Calculated properties

| compound | space group | method | remark | net magnetic moment μ [μ_B/atom] | measured |
|---|---|---|---|---|---|
| CsGdCdSe3 | Cmcm | vdW-DF2 | in its own antiferromagnetic order | 0.0 | - |
| hcp holmium | P63/mmc | r²SCAN+rVV10 | 4f moments left out | 0.6 | saturation moment per atom = 10.34 μB (extrapolated to 0 K) |
| barium manganese fluoride (BaMnF4) | Cmc21 | AM05 | in its own antiferromagnetic order | 0.0 | - |
| CdI2-type titanium dichloride | P-3m1 | revPBE+D3 | in its own antiferromagnetic order | 0.0 | - |
| L12 ScPt3 | - | revPBE | - | 0.0 | - |
| GdRh2Si2 | I4/mmm | BLYP | in its own antiferromagnetic order | 0.0 | - |
| C15 ZrV2 | - | LDA | - | 0.0 | - |
| C15 ZrCr2 | Fd-3m | BLYP | - | 0.0 | - |